DFT results

- tetragonal AgAuF₄ (space group I4/mcm), cell parameters taken from NaAuF₄: GGA-PBE electron effective mass 1.47 electron masses
- rhombohedral Zn₂SeTe (space group R3m): rev-vdW-DF2 electron effective mass 0.07 electron masses
- rhombohedral LiCuTa₂O₆ (space group R3): WC electron effective mass 0.83 electron masses
- orthorhombic Ge₂SSe (space group Pmn2₁), +3% (010) biaxial strain, out-of-plane dimension fixed: rev-vdW-DF2 electron effective mass 0.27 electron masses